Formula; System; Theory; Remark; Result
amorphous In-Ga-Zn oxide (In:Ga:Zn = 10:1:1); "O atom (bonded to 3 In and 1 Zn; 3.42 Å from the defect) at an O vacancy holding one H (charge -1; as H on metal; the missing O was bonded to 4 In; nearest metals In at 1.7 Å, In at 1.9 Å, In at 2.6 Å, In at 2.6 Å and In at 4.0 Å)"; r2SCAN; "such values missed their lab check; a learned potential made the glass; it may ionize in a larger cell; metals trap two of the electrons, and in HSE06 such forms are almost never as stable as charge +1"; "C_Q(¹⁷O) 2.84 MHz; quadrupolar asymmetry 0.84"
amorphous oxide with a metal composition of In:Ga:Zn = 5:1:6; "O atom (bonded to 1 Ga and 3 Zn; 3.57 Å from the defect) at an O vacancy with one H 2.7 Å away (charge -1; as H on metal; the missing O was bonded to 1 In and 3 Zn; the metals nearest to the vacant site are Zn at 1.6 Å, Zn at 1.8 Å, In at 2.0 Å, Zn at 2.2 Å and Zn at 3.1 Å)"; HSE06 on r2SCAN geometries; "such values missed their lab check; a learned potential made the glass; it may ionize in a larger cell; metals trap two of the electrons, and in HSE06 such forms are almost never as stable as charge +1"; C_Q(¹⁷O) -4.04 MHz
amorphous In-Ga mixed oxide with a molar In-to-Ga ratio of 1:2; "O atom (bonded to 1 In and 2 Ga; 2.26 Å from the defect) at interstitial H (charge -1; as a hydroxyl; nearest metals Ga at 2.4 Å, In at 2.8 Å, Ga at 2.9 Å, Ga at 3.1 Å and Ga at 3.4 Å)"; LAK on r2SCAN geometries; "such values missed their lab check; a learned potential made the glass; metals trap two of the electrons, and in HSE06 such forms are almost never as stable as charge +1"; C_Q(¹⁷O) 4.92 MHz
Ga₂O₃ (amorphous); "O atom (bonded to 3 Ga; 3.39 Å from the defect) at interstitial H (charge +1; as a hydroxyl; nearest metals Ga at 2.4 Å, Ga at 2.5 Å, Ga at 2.7 Å, Ga at 3.0 Å and Ga at 3.5 Å)"; r2SCAN; "such values missed their lab check; a learned potential made the glass; includes a lasting rearrangement of the glass"; "C_Q(¹⁷O) 5.52 MHz; quadrupolar asymmetry 0.46"
amorphous In-Ga-Zn oxide (In:Ga:Zn = 2:3:1); "O atom (bonded to 1 In and 2 Ga; 3.95 Å from the defect) at an O vacancy (charge 0; the missing O was bonded to 2 In and 2 Ga; nearest metals Ga at 1.6 Å, In at 2.0 Å, In at 2.2 Å, Ga at 2.2 Å and Zn at 3.5 Å)"; LAK on r2SCAN geometries; "such values missed their lab check; a learned potential made the glass"; C_Q(¹⁷O) 5.45 MHz
amorphous Ga-Zn mixed oxide with a molar Ga-to-Zn ratio of 1:5; O atom (bonded to 5 Zn at 1.94 to 2.26 Å), pristine, quenched model 7; r2SCAN; "such values missed their lab check; a learned potential made the glass"; "C_Q(¹⁷O) 2.43 MHz; quadrupolar asymmetry 0.40"
amorphous oxide with a metal composition of In:Ga:Zn = 3:2:1; O atom (bonded to 2 In and 1 Ga at 1.87 to 2.12 Å), pristine, quenched model 7; HSE06 on r2SCAN geometries; "such values missed their lab check; a learned potential made the glass"; C_Q(¹⁷O) 5.47 MHz
amorphous In-Ga mixed oxide with a molar In-to-Ga ratio of 1:5; "O atom (bonded to 1 In and 2 Ga; 3.69 Å from the defect) at an O vacancy holding one H (charge -1; as H on metal; the missing O was bonded to 1 In and 2 Ga; nearest metals Ga at 1.8 Å, In at 2.1 Å, Ga at 2.1 Å, Ga at 3.4 Å and Ga at 3.6 Å)"; r2SCAN; "such values missed their lab check; a learned potential made the glass; metals trap two of the electrons, and in HSE06 such forms are almost never as stable as charge +1"; "C_Q(¹⁷O) 4.75 MHz; quadrupolar asymmetry 0.49"
amorphous In-Zn mixed oxide with a molar In-to-Zn ratio of 5:1; O atom (bonded to 3 In and 1 Zn at 1.98 to 2.25 Å), pristine, quenched model 7; r2SCAN; "such values missed their lab check; a learned potential made the glass"; "C_Q(¹⁷O) 1.81 MHz; quadrupolar asymmetry 0.35"
amorphous Ga-Zn oxide (Ga:Zn = 1:1); "O atom (bonded to 3 Ga; 3.53 Å from the defect) at an O vacancy (charge +2; the missing O was bonded to 2 Ga and 1 Zn; nearest metals Ga at 2.7 Å, Ga at 3.2 Å, Ga at 3.3 Å, Zn at 3.4 Å and Ga at 3.5 Å)"; HSE06 on r2SCAN geometries; "such values missed their lab check; a learned potential made the glass; includes a lasting rearrangement of the glass"; C_Q(¹⁷O) 5.39 MHz
amorphous oxide with a metal composition of In:Ga:Zn = 1:4:1; "O atom (bonded to 2 Ga and 2 Zn; 3.37 Å from the defect) at interstitial H (charge +1; as a hydroxyl; nearest metals Ga at 2.4 Å, Ga at 2.4 Å, Ga at 2.7 Å, In at 3.1 Å and Ga at 3.1 Å)"; LAK on r2SCAN geometries; "such values missed their lab check; a learned potential made the glass"; C_Q(¹⁷O) 4.68 MHz
amorphous oxide with a metal composition of In:Ga:Zn = 1:2:1; "O atom (bonded to 2 Ga and 1 Zn; 2.81 Å from the defect) at interstitial H (charge +1; as a hydroxyl; nearest metals Ga at 2.3 Å, In at 2.6 Å, Ga at 2.8 Å, Ga at 2.8 Å and Ga at 2.9 Å)"; HSE06 on r2SCAN geometries; "such values missed their lab check; a learned potential made the glass"; C_Q(¹⁷O) 5.06 MHz
amorphous Ga-Zn oxide (Ga:Zn = 1:2); "O atom (bonded to 2 Ga and 1 Zn; 2.74 Å from the defect) at an O vacancy (charge 0; the missing O was bonded to 3 Ga and 1 Zn; nearest metals Ga at 1.6 Å, Ga at 1.7 Å, Ga at 2.1 Å, Zn at 2.4 Å and Ga at 3.1 Å)"; HSE06 on r2SCAN geometries; "such values missed their lab check; a learned potential made the glass"; C_Q(¹⁷O) 4.87 MHz
amorphous Ga-Zn mixed oxide with a molar Ga-to-Zn ratio of 5:1; O atom (bonded to 3 Ga at 1.84 to 2.05 Å), pristine, quenched model 8; HSE06 on r2SCAN geometries; "such values missed their lab check; a learned potential made the glass"; C_Q(¹⁷O) 5.37 MHz
amorphous In-Ga-Zn oxide (In:Ga:Zn = 1:1:4); "O atom (bonded to 1 In and 3 Zn; 4.00 Å from the defect) at interstitial H (charge -1; as H on metal; nearest metals Zn at 1.7 Å, In at 2.0 Å, Zn at 2.8 Å, In at 3.3 Å and Zn at 3.4 Å)"; LAK on r2SCAN geometries; "such values missed their lab check; a learned potential made the glass; usually not the lowest form at this charge"; C_Q(¹⁷O) -2.93 MHz
amorphous In-Ga-Zn oxide (In:Ga:Zn = 2:1:2); O atom (bonded to 2 In and 2 Zn at 1.87 to 2.17 Å), defect-free, quenched sample 5; HSE06 on r2SCAN geometries; "such values missed their lab check; a learned potential made the glass"; C_Q(¹⁷O) -2.34 MHz
amorphous In-Ga-Zn oxide (In:Ga:Zn = 1:3:6); "O atom (bonded to 2 Ga and 1 Zn; 2.94 Å from the defect) at interstitial H (charge +1; as a hydroxyl; nearest metals Ga at 2.4 Å, Zn at 2.6 Å, Zn at 2.6 Å, Ga at 2.8 Å and Zn at 3.1 Å)"; LAK on r2SCAN geometries; "such values missed their lab check; a learned potential made the glass"; C_Q(¹⁷O) 4.02 MHz
amorphous Ga-Zn mixed oxide with a molar Ga-to-Zn ratio of 2:1; "O atom (bonded to 3 Ga; 2.83 Å from the defect) at an O vacancy holding two H (charge +2; as one H on metal and a hydroxyl; the missing O was bonded to 2 Ga and 1 Zn; nearest metals Ga at 1.7 Å, Zn at 2.0 Å, Ga at 2.5 Å, Zn at 2.9 Å and Ga at 3.1 Å)"; r2SCAN; "such values missed their lab check; a learned potential made the glass; includes a lasting rearrangement of the glass"; "C_Q(¹⁷O) 5.18 MHz; quadrupolar asymmetry 0.23"
amorphous InGaZnO4; "O atom (bonded to 1 In, 1 Ga and 1 Zn; 2.69 Å from the defect) at an O vacancy holding one H (charge -1; as H on metal; the missing O was bonded to 2 In and 1 Zn; nearest metals In at 1.8 Å, In at 1.9 Å, Zn at 2.2 Å, Ga at 2.8 Å and Ga at 3.0 Å)"; r2SCAN; "such values missed their lab check; a learned potential made the glass; the structure isn't a minimum in HSE06; it may ionize in a larger cell; metals trap two of the electrons, and in HSE06 such forms are almost never as stable as charge +1"; "C_Q(¹⁷O) 3.87 MHz; quadrupolar asymmetry 0.35"
amorphous oxide with a metal composition of In:Ga:Zn = 4:1:1; "O atom (bonded to 1 In, 1 Ga and 1 Zn; 3.29 Å from the defect) at an O vacancy with one H 3.6 Å away (charge -1; as H on metal; the missing O was bonded to 2 In, 1 Ga and 1 Zn; the metals nearest to the vacant site are Zn at 1.8 Å, In at 1.8 Å, Zn at 2.5 Å, In at 2.7 Å and In at 3.5 Å)"; LAK on r2SCAN geometries; "such values missed their lab check; a learned potential made the glass; it may ionize in a larger cell; metals trap two of the electrons, and in HSE06 such forms are almost never as stable as charge +1"; C_Q(¹⁷O) 5.48 MHz
amorphous In-Zn mixed oxide with a molar In-to-Zn ratio of 1:3; "O atom (bonded to 2 In and 2 Zn; to 1 In and 2 Zn without the defect; 3.82 Å from the defect) at an O vacancy holding one H (charge -1; as H on metal; the missing O was bonded to 3 In and 1 Zn; nearest metals Zn at 1.8 Å, In at 1.9 Å, Zn at 2.0 Å, In at 2.8 Å and In at 3.7 Å)"; HSE06 on r2SCAN geometries; "such values missed their lab check; a learned potential made the glass; it may ionize in a larger cell; metals trap two of the electrons, and in HSE06 such forms are almost never as stable as charge +1; includes a lasting rearrangement of the glass"; C_Q(¹⁷O) 1.80 MHz
amorphous In-Ga mixed oxide with a molar In-to-Ga ratio of 2:1; "O atom (bonded to 3 In and 1 Ga; 2.53 Å from the defect) at an O vacancy holding one H (charge +1; as H on metal; the missing O was bonded to 4 In; nearest metals In at 2.0 Å, In at 2.3 Å, In at 2.4 Å, In at 2.5 Å and In at 3.3 Å)"; r2SCAN; "such values missed their lab check; a learned potential made the glass; includes a lasting rearrangement of the glass"; "C_Q(¹⁷O) -2.26 MHz; quadrupolar asymmetry 0.45"
amorphous In-Ga mixed oxide with a molar In-to-Ga ratio of 1:1; "O atom (bonded to 2 In and 1 Ga; 2.78 Å from the defect) at an O vacancy (charge 0; the missing O was bonded to 1 In and 2 Ga; nearest metals In at 1.3 Å, Ga at 1.6 Å, In at 3.5 Å, Ga at 3.5 Å and Ga at 3.5 Å)"; HSE06 on r2SCAN geometries; "such values missed their lab check; a learned potential made the glass; includes a lasting rearrangement of the glass"; C_Q(¹⁷O) 5.57 MHz
amorphous In-Zn oxide (In:Zn = 1:5); O atom (bonded to 4 Zn at 1.88 to 2.03 Å), defect-free, quenched sample 3; HSE06 on r2SCAN geometries; "such values missed their lab check; a learned potential made the glass; the sign means little, as η is near 1"; C_Q(¹⁷O) 1.85 MHz